Simulation summary

At the r2SCAN level, Ta3AlC [Cmcm] shows a modulus of rigidity of 110 GPa and an elastic modulus of 284 GPa.